hexagonal Cu2La (space group No. 191) by GGA-PBEsol => softest optical mode frequency at q = 0 (negative if unstable) 127.3 cm^-1
InAl3N4 (space group P3m1) by GGA-PBEsol => softest optical mode frequency at q = 0 (negative if unstable) 93.97 cm^-1